Calculated properties

We ran PBEsol on rescaled r2SCAN geometries on Cl<sub>i</sub> diffusion in Mo<sub>2</sub>C in Pbcn, orthorhombic (remark: not checked against measurements; the lowest interstitial has a host atom off its site, which may take a high barrier to reach; in the undisturbed crystal it would dissolve less, bind to vacancies more strongly and perhaps move faster; the small cell strains the saddle, raising its energy; reaching this path from the most stable site may cost more) and found that its classical migration barrier in the [001] direction (no zero-point correction) is 0.67 eV and its energy barrier for [001] diffusion with zero-point vibrational energy from r2SCAN is 0.66 eV. We ran r2SCAN+rVV10 on rescaled r2SCAN geometries on He migration by the interstitial mechanism in IrO2 in P42/mnm (remark: not checked against measurements) and found that its classical migration barrier in the [001] direction (no zero-point correction) is 0.08 eV and its energy barrier for [001] diffusion with zero-point vibrational energy from r2SCAN is 0.07 eV.